Ga3AlP4 (P-43m)
functional: HSE06@PBE
calculated band gap: 2.27 eV

tetragonal CdSO₄ (I4̄, No. 82)
functional: GGA-PBEsol
calculated band gap: 3.65 eV

tetragonal AlPt₅P (P4/mmm, No. 123)
functional: optB88-vdW
calculated band gap: 0.00 eV

rutile SnO₂ (P4₂/mnm, No. 136)
functional: LAK
calculated band gap: 1.94 eV
experiment: band gap = 3.47 eV (298 K)